DFT results

Formula, Space group, Functional, Cell volume per atom [A^3/atom]
Mn13Fe11O32, P-1, r2SCAN+U, 11.1